First-principles data

At the PBEsol (partly with r2SCAN force constants) + T-matrix level, a zinc interstitial defect (Zn_i) in zinc-blende GeSi (ordered model, neutral) (remark: not checked against measurements; from a small supercell, whose images affect the defect strongly; the real, disordered material conducts heat much less well) shows a ν_res, lowest resonant scattering frequency of phonons, sharp or broad, from phase shifts of 4.4 THz.

At the r2SCAN + T-matrix level, a tungsten substitutional on carbon (WC) in 4H-silicon carbide in P63mc (4H polytype, hexagonal (h) C site, charge +3, 1 unpaired electron, W relaxed off the site, like an interstitial beside a vacancy) (remark: not checked against measurements; the defect's scattering is probably a little low; a charged defect's resonance can depend on the cell's size; leaves out scattering by the defect's spin or reorientation) shows a ν_res, lowest resonant scattering frequency of phonons, sharp or broad, from phase shifts of 2.6 THz.

According to r2SCAN + T-matrix, C on O's site in MgO in Fm-3m (charge -2) (remark: not checked against measurements; the defect's scattering is probably a little low; a charged defect's resonance can depend on the cell's size) has a ν_res, lowest resonant scattering frequency of phonons, sharp or broad, from phase shifts of 7.2 THz.

At the HSE06 (partly with r2SCAN force constants) + T-matrix level, a boron substitutional on nitrogen (BN) in wurtzite gallium(III) nitride in P63mc (charge +4, B relaxed off the site, like an interstitial beside a vacancy) (remark: not checked against measurements; the defect's scattering is probably a little low; a charged defect's resonance can depend on the cell's size; from a small supercell, whose images affect the defect strongly; the force constants are rough) shows a ν_res, lowest resonant scattering frequency of phonons, sharp or broad, from phase shifts of 2.3 THz.

According to r2SCAN + T-matrix, an indium substitutional on aluminum (InAl) in zinc-blende aluminum arsenide (neutral) (remark: not checked against measurements) has a ν_res, lowest resonant scattering frequency of phonons, sharp or broad, from phase shifts of 2.1 THz.

According to HSE06 (partly with r2SCAN force constants) + T-matrix, zinc on the boron site in cubic BN (charge state -1) (remark: not checked against measurements; the defect's scattering is probably a little low; a charged defect's resonance can depend on the cell's size) has a ν_res, lowest resonant scattering frequency of phonons, sharp or broad, from phase shifts of 7.0 THz.

According to PBEsol (partly with r2SCAN force constants) + T-matrix, substitutional iodine (IC) in carbon in Fd-3m (charge +1) (remark: not checked against measurements; from a small supercell, whose images affect the defect strongly; the force constants are rough) has a ν_res, lowest resonant scattering frequency of phonons, sharp or broad, from phase shifts of 5.5 THz.

According to r2SCAN + T-matrix, Mn on Hf's site in monoclinic HfO2 in P21/c (charge -2, 5 unpaired electrons) (remark: not checked against measurements; the defect's scattering is probably a little low; a charged defect's resonance can depend on the cell's size; leaves out scattering by the defect's spin or reorientation; the host's anharmonic force constants fit less well than usual) has a ν_res, lowest resonant scattering frequency of phonons, sharp or broad, from phase shifts of 4.3 THz.

At the r2SCAN + T-matrix level, a tin substitutional on zinc (SnZn) in wurtzite zinc(II) oxide (charge +2) (remark: not checked against measurements; the defect's scattering is probably a little low; a charged defect's resonance can depend on the cell's size; the change in the bonds probably reaches beyond the atoms calculated) shows a ν_res, lowest resonant scattering frequency of phonons, sharp or broad, from phase shifts of 2.2 THz.

At the PBEsol (partly with r2SCAN force constants) + T-matrix level, a silicon interstitial defect (Si_i) in aluminum antimonide in F-43m (charge +2) (remark: not checked against measurements; the defect's scattering is probably a little low; a charged defect's resonance can depend on the cell's size) shows a ν_res, lowest resonant scattering frequency of phonons, sharp or broad, from phase shifts of 3.2 THz.

At the PBEsol (partly with r2SCAN force constants) + T-matrix level, a boron substitutional on aluminum (BAl) in zinc-blende aluminium phosphide in F-43m (neutral) (remark: not checked against measurements) shows a ν_res, lowest resonant scattering frequency of phonons, sharp or broad, from phase shifts of 6.1 THz.

According to HSE06 (partly with r2SCAN force constants) + T-matrix, an antimony substitutional on zinc (SbZn) in indium gallium zinc oxide in R3m (ordered model, charge +2, 1 unpaired electron) (remark: not checked against measurements; the defect's scattering is probably a little low; a charged defect's resonance can depend on the cell's size; leaves out scattering by the defect's spin or reorientation; the real, disordered material conducts heat much less well) has a ν_res, lowest resonant scattering frequency of phonons, sharp or broad, from phase shifts of 1.5 THz.

According to r2SCAN + T-matrix, substitutional selenium (SeSi) in diamond cubic silicon (charge +1, 1 unpaired electron) (remark: not checked against measurements; leaves out scattering by the defect's spin or reorientation) has a ν_res, lowest resonant scattering frequency of phonons, sharp or broad, from phase shifts of 3.2 THz.

At the r2SCAN + T-matrix level, a vacancy on Ga's site in corundum-type gallia (charge -3) (remark: not checked against measurements; the defect's scattering is probably a little low; a charged defect's resonance can depend on the cell's size; the change in the bonds probably reaches beyond the atoms calculated; a lower structure may have been missed; this charge state may not be the stable one) shows a ν_res, lowest resonant scattering frequency of phonons, sharp or broad, from phase shifts of 4.0 THz.

At the r2SCAN + T-matrix level, a nitrogen substitutional on oxygen (NO) in wurtzite beryllia in P63mc (neutral, 1 unpaired electron) (remark: not checked against measurements; leaves out scattering by the defect's spin or reorientation) shows a ν_res, lowest resonant scattering frequency of phonons, sharp or broad, from phase shifts of 15 THz.

At the PBEsol (partly with r2SCAN force constants) + T-matrix level, a lithium interstitial defect (Li_i) in rutile stannic oxide (charge +1) (remark: not checked against measurements; the defect's scattering is probably a little low; a charged defect's resonance can depend on the cell's size) shows a ν_res, lowest resonant scattering frequency of phonons, sharp or broad, from phase shifts of 2.3 THz.